Simulation summary

r2SCAN ΔSCF on r2SCAN+rVV10 geometries gives a surface O atom (bonded to H and Zn; accepting an H bond from N, accepting an H bond from O; 0.6 Å above the adsorbate-free surface's top heavy atom; one of 2 alike) beside intact adsorbed NH3 on hydroxylated (0001) slab of wurtzite ZnO (bridging OH: 5.6 nm⁻²) (coverage 0.92 per nm²) (remark: the slab has an unscreened polarization field; a bond of the surface opens) a ΔBE_final(O 1s) vs. substrate peak of 1.27 eV.